Simulation summary

compound	symmetry	system	method	remark	result
H-terminated Si(110) (one H per surface Si atom)	-	ordered monolayer of the alkene C20H40 (Si-H* + R-CH=CH2 → Si-CH2CH2R*, R = octadecyl)	r²SCAN+rVV10 on rev-vdW-DF2 geometries	not checked against measurements; a small difference, which magnifies errors	reaction energy per added molecule (on going from 3.19 to 4.79 per nm², negative if favourable) -3.0 eV
hexagonal lanthanum(III) oxide	P-3m1, trigonal	Ge<sub>La</sub>-N<sub>O</sub> complex, +1 charge state, spin-1/2, at the O site with 4 La neighbors at an average distance of 2.39 Å, near-C1 symmetry	HSE06	this charge is never the stable one	net spin on all the Ge atoms 0.00 electrons; net spin on all the La atoms 0.01 electrons; net spin on all the N atoms 0.83 electrons; net spin on all the O atoms 0.15 electrons
4H-carborundum	P6<sub>3</sub>mc, hexagonal	As<sub>Si</sub>-Be<sub>Si</sub> complex, 4H polytype, charge 0, spin 1/2, on the hexagonal site of Si and the quasi-cubic site of Si, about C1 symmetry, nucleus: As with 4 C at 1.89 to 1.94 Å, part of the defect, 4.51 Å from the atom with the most spin	HSE06	the isotropic part lacks core polarization; in a test radical the isotropic part was over 25% off the all-electron value	isotropic ⁷⁵As hyperfine coupling a 0.42 MHz; axial ⁷⁵As hyperfine coupling b (A∥ = a + 2b) 1.31 MHz
Hf-substituted Zn<sub>0.67</sub>Mg<sub>0.33</sub>O in the rocksalt structure (cation-site occupancy: 4.17% Hf, 4.17% compensating vacancies)	-	relaxed lattice parameters and positions (zero stress), one Zn<sub>28</sub>Mg<sub>16</sub>Hf<sub>2</sub>O<sub>48</sub> SQS, no configurational averaging	r²SCAN+rVV10	-	effective coordination number of Zn 5.7; mean bond length of Zn 2.112 Å; effective coordination number of Mg 5.9; mean bond length of Mg 2.105 Å; effective coordination number of Hf 5.8; mean bond length of Hf 2.088 Å
α-Al2O3	R-3c	Nb on Al's site, charge +1, spin 1/2, about C1 symmetry, nucleus: Al with 6 O at 1.85 to 1.98 Å, 3.59 Å from the atom with the most spin	HSE06	-	quadrupole coupling eQVzz/h of ²⁷Al 1.76 MHz; field-gradient asymmetry η 0.35; net spin on the atom (in its Voronoi cell) 0.003 electrons; net s spin on the atom (in its PAW sphere) 0.001 electrons; net p spin on the atom (in its PAW sphere) 0.001 electrons; net d spin on the atom (in its PAW sphere) 0.001 electrons
a-ZrO<sub>2</sub>/a-Al<sub>2</sub>O<sub>3</sub> stack	-	O atom (bonded to 4 Zr at 2.15 to 2.33 Å; 2.3 Å from the defect's centre; 5.9 Å into the amorphous ZrO2 from the interface) at an O vacancy (charge 0; 5.7 Å into the amorphous ZrO2 from the interface) in a stack	r²SCAN ΔSCF on HSE06 geometries	atoms' shifts narrowly missed their lab check; one small model of the interface; includes a wider rearrangement of the stack	core-level O 1s binding-energy shift (relative to the mean line inside the amorphous ZrO2 without the defect) 0.45 eV
α-cristobalite SiO2(101) with 4.9 single silanols per nm²	-	band of the bend of SiH bonded to two N and O (the higher in wavenumber of 2 such; one mode per cell) at the reacting site after the step Hf-O-H* + SiH(NMe2)3 → Hf-O-SiH(NMe2)2* + HNMe2 (earlier: HfCl4 binds at O-H and loses Cl as HCl, then H2O replaces the grafted group's Cl with OH, releasing HCl (three times)), 1.6 nm² cell	PBEsol	such values missed their lab check in r2SCAN+rVV10; the product may have lower forms	harmonic wavenumber 825 cm-1
aqueous cleavage of the Si-Si bond of SiF3-SiH2CH3 (a cluster model of carbon-doped silicon) by F⁻	-	3 extra explicit H2O, [etchant] = 1 M, associative pathway	r²SCAN-D4/SMD//B3LYP-D4	this method missed its lab check; the change with temperature is unreliable	log10 of the Eyring rate per bond in s⁻¹ (80 °C, 1 mol/L of etchant) 0.1
reaction Rh(acac)(cod)* + H* → Rh(cod)* + Hacac* on Rh(211)	-	Hacac: acetylacetone (enol), acac: acetylacetonate, cod: 1,5-cyclooctadiene	optB88-vdW//rev-vdW-DF2	the same calculation in rev-vdW-DF2 missed its lab check; a lower path, on which other bonds change too, may exist; the barrier may be far too high, as the path may not begin at the reactant's lowest pose; only an estimate, as no saddle converged	activation barrier from the separately adsorbed reactants 0.85 eV
clean Ta(110)	-	C atom (in CH3; bonded to 3 H, and to 3 Ta of the surface; one of 2 alike) of the adsorbed product of the step AlMe2* → AlMe* + Me* (earlier: AlMe3 monomer dissociates at its bond to Me), adsorption density 0.81 nm⁻²	RPBE ΔSCF on r²SCAN+rVV10 geometries	its lab check passed, but had no case like this; the product may have lower forms	core-level C 1s binding energy (from the Fermi level, calibrated to one measured line) 284.13 eV
Si<sub>2</sub>H<sub>6</sub> on NiSi(111) with mixed Ni/Si termination and a dmap precoverage of 1.9 per nm²	-	1.54 nm² cell, dmap: 1-dimethylamino-2-propoxide	r²SCAN+rVV10//rev-vdW-DF2	the same calculation in rev-vdW-DF2 missed its lab check on clean surfaces; an adsorbed state may be short-lived; the layer has a lower arrangement that the search missed; the clean surface's cell may differ in width	change in adsorption energy from the clean surface (positive if weaker) 0.04 eV
clean Ru(0001)	-	band of the antisymmetric C-H stretch of CH2 bonded to C and three Ru (one mode per cell) at the reacting site after the step ZnEt2 → ZnEt* + Et*, 1.0 nm² surface cell	PBEsol	such values missed their lab check in r2SCAN+rVV10; the product may have lower forms	harmonic wavenumber 2173 cm-1
m-hafnium dioxide	-	W<sub>Hf</sub>-Va<sub>O</sub> complex, O site surrounded by 4 Hf atoms averaging 2.20 Å away, m<sub>tot</sub>(q = 0) = 2 μB, m<sub>tot</sub>(q = -1) = 3 μB, q = -1 not in its ground-state configuration	HSE06	-	transition level above valence band (0/-1) 5.24 eV; transition level below conduction band (0/-1) 0.48 eV
F on O's site in amorphous In-Ga oxide (In:Ga = 1:2)	-	at an O site originally bonded to Ga at 1.87 Å, Ga at 1.88 Å, Ga at 2.04 Å, Fermi level at the conduction band minimum, against ½F2 and ½O2	HSE06	a learned potential made the glass; not checked against measurements; one site in one model; includes a lasting rearrangement of the glass	formation energy (charge +1) -0.18 eV
amorphous-phase SnO<sub>2</sub>	-	reaction Sn-O + HCl → Sn-Cl + H-O of one molecule with one Sn-O bond, lowest obtained in a survey of bonds of the same type	r²SCAN+rVV10	this method missed its lab check on reaction energies; a learned potential made the glass; the search is unsure in glasses with a metal; the attacked bond doesn't fully break	reaction energy (from the free gas and the empty glass, negative if favourable) -0.51 eV
Cl on O's site in amorphous InGaZnO4	-	at an O site originally bonded to Ga at 1.86 Å, Zn at 1.97 Å, In at 2.21 Å, Fermi level at the conduction band minimum, against ½Cl2 and ½O2	HSE06	a learned potential made the glass; not checked against measurements; one site in one model; includes a lasting rearrangement of the glass	formation energy (charge +1) 1.98 eV